First-principles data

gaseous SbBr2(NH2)⁻, doublet, anion of: amidodibromoantimony by ωB97X-D3(BJ) → center-to-ligand Sb-Br separation 2.754 Å, antimony–nitrogen distance 2.025 Å, θ(Br–Sb–Br) 168 deg, minimum Br-Sb-N angle 84 deg, maximum bond angle θ(Br-Sb-N) 85 deg